Computed values

We ran DFT (r2SCAN) on orthorhombic LiAgSe (Fddd, No. 70) and found that its electron effective mass for density of states calculations is 0.31 m_0, its effective density of states in the conduction band at room temperature is 4.4e+18 cm^-3, its energy difference between the first and second conduction bands is 0.10 eV, its effective mass of holes is 0.62 m_0, its m*_DOS,h is 1.4 m_0 and its valence-band effective DOS at room temperature is 4.2e+19 cm^-3.
When monoclinic Rb2Co2PdS4 (C2/m, No. 12) is calculated with DFT (r2SCAN), the electron effective mass for density of states calculations is 3.2 m_0, the effective density of states in the conduction band at room temperature is 1.4e+20 cm^-3, the energy separation to the next conduction band of the same spin is 0.02 eV, the effective mass of holes is 15 m_0, the m*_DOS,h is 12 m_0 and the valence-band effective DOS at room temperature is 1.1e+21 cm^-3.
When monoclinic InAlCrF6 (C2, No. 5) is calculated with r2SCAN+U, the electron effective mass for density of states calculations is 9.3 m_0, the effective density of states in the conduction band at room temperature is 7.1e+20 cm^-3, the energy separation to the next conduction band of the same spin is 0.48 eV, the spin splitting between the conduction band edges is 0.40 eV, the effective mass of holes is 27 m_0 and the m*_DOS,h is 13 m_0.
We ran r2SCAN+U on monoclinic CoFe3(PO4)4 (Pm, No. 6) and found that its electron effective mass for density of states calculations is 7.3 m_0, its effective density of states in the conduction band at room temperature is 5e+20 cm^-3, its energy separation to the next conduction band of the same spin is 0.11 eV, its spin splitting between the conduction band edges is 1.22 eV, its effective mass of holes is 6.6 m_0 and its m*_DOS,h is 5.6 m_0.
When orthorhombic AmB4O7 (Pmn21, No. 31) is calculated with DFT (r2SCAN), the electron effective mass for density of states calculations is 0.62 m_0, the effective density of states in the conduction band at room temperature is 1.2e+19 cm^-3, the energy separation to the next conduction band of the same spin is 0.41 eV, the spin splitting between the conduction band edges is 0.91 eV, the m*_DOS,h is 19 m_0 and the valence-band effective DOS at room temperature is 2.1e+21 cm^-3.
When PaNpVO6 (P-31c) is calculated with DFT (r2SCAN), the electron effective mass for density of states calculations is 1.8 m_0, the effective density of states in the conduction band at room temperature is 5.8e+19 cm^-3, the energy separation to the next conduction band of the same spin is 0.09 eV, the spin splitting between the conduction band edges is 0.97 eV, the effective mass of holes is 3.6 m_0 and the m*_DOS,h is 3.3 m_0.
We ran r2SCAN+rVV10 on orthorhombic Cs3NbSe4 (Pnma, No. 62) and found that its electron effective mass for density of states calculations is 2.4 m_0, its effective density of states in the conduction band at room temperature is 9.2e+19 cm^-3, its energy difference between the first and second conduction bands is 0.00 eV, its effective mass of holes is 5.7 m_0, its m*_DOS,h is 5.5 m_0 and its valence-band effective DOS at room temperature is 3.3e+20 cm^-3.
When monoclinic Na2CeAg2S4 (C2/m, No. 12) is calculated with DFT (r2SCAN), the electron effective mass for density of states calculations is 32 m_0, the effective density of states in the conduction band at room temperature is 4.6e+21 cm^-3, the energy difference between the first and second conduction bands is 0.00 eV, the effective mass of holes is 1.5 m_0, the m*_DOS,h is 2.7 m_0 and the valence-band effective DOS at room temperature is 1.1e+20 cm^-3.
We ran r2SCAN+U on Ti3VSb2(PO4)6 (R3) and found that its electron effective mass for density of states calculations is 15 m_0, its effective density of states in the conduction band at room temperature is 1.4e+21 cm^-3, its energy separation to the next conduction band of the same spin is 0.00 eV, its spin splitting between the conduction band edges is 0.08 eV, its effective mass of holes is 33 m_0 and its m*_DOS,h is 15 m_0.
When monoclinic KV6O11 (P21, No. 4) is calculated with r2SCAN+U, the electron effective mass for density of states calculations is 3.1 m_0, the effective density of states in the conduction band at room temperature is 1.4e+20 cm^-3, the energy separation to the next conduction band of the same spin is 0.00 eV, the spin splitting between the conduction band edges is 0.78 eV, the effective mass of holes is 4.7 m_0 and the m*_DOS,h is 3.7 m_0.
We ran r2SCAN+rVV10 on monoclinic C4H6N4O (P21/c, No. 14) and found that its electron effective mass for density of states calculations is 13 m_0, its effective density of states in the conduction band at room temperature is 1.2e+21 cm^-3, its energy difference between the first and second conduction bands is 0.00 eV, its effective mass of holes is 8.4 m_0, its m*_DOS,h is 7.6 m_0 and its valence-band effective DOS at room temperature is 5.2e+20 cm^-3.
We ran DFT (r2SCAN) on monoclinic NaLaScNbO6 (C2/m, No. 12) and found that its electron effective mass for density of states calculations is 1.9 m_0, its effective density of states in the conduction band at room temperature is 6.6e+19 cm^-3, its energy difference between the first and second conduction bands is 0.05 eV, its effective mass of holes is 3.5 m_0, its m*_DOS,h is 6.7 m_0 and its valence-band effective DOS at room temperature is 4.3e+20 cm^-3.
When monoclinic Ca3Fe3(AsO4)4 (P21/c, No. 14) is calculated with r2SCAN+U, the electron effective mass for density of states calculations is 0.50 m_0, the effective density of states in the conduction band at room temperature is 8.9e+18 cm^-3, the energy separation to the next conduction band of the same spin is 0.20 eV, the m*_DOS,h is 24 m_0, the valence-band effective DOS at room temperature is 2.9e+21 cm^-3 and the splitting between the top valence band and the next same-spin band is 0.00 eV.
When orthorhombic Rb2MoSe4 (Pnma, No. 62) is calculated with r2SCAN+rVV10, the electron effective mass for density of states calculations is 1.0 m_0, the effective density of states in the conduction band at room temperature is 2.5e+19 cm^-3, the energy difference between the first and second conduction bands is 0.16 eV, the effective mass of holes is 1.2 m_0, the m*_DOS,h is 1.6 m_0 and the valence-band effective DOS at room temperature is 4.9e+19 cm^-3.
We ran r2SCAN+rVV10 on monoclinic SnGe2F6 (C2/c, No. 15) and found that its electron effective mass for density of states calculations is 1.7 m_0, its effective density of states in the conduction band at room temperature is 5.6e+19 cm^-3, its energy difference between the first and second conduction bands is 0.00 eV, its effective mass of holes is 2.1 m_0, its m*_DOS,h is 4.0 m_0 and its valence-band effective DOS at room temperature is 2e+20 cm^-3.
When RbRe3Br10 (C2/m) is calculated with r2SCAN+rVV10, the electron effective mass for density of states calculations is 9.8 m_0, the effective density of states in the conduction band at room temperature is 7.7e+20 cm^-3, the energy difference between the first and second conduction bands is 0.00 eV, the effective mass of holes is 12 m_0, the m*_DOS,h is 11 m_0 and the valence-band effective DOS at room temperature is 9.1e+20 cm^-3.